According to RPBE//rev-vdW-DF2, the reaction Mo(CO)* → Mo* + CO* on Mo/Si-terminated tetragonal MoSi2(110) (remark: this method puts whole depositions too far uphill) has a reaction energy (each species adsorbed separately) of -0.20 eV.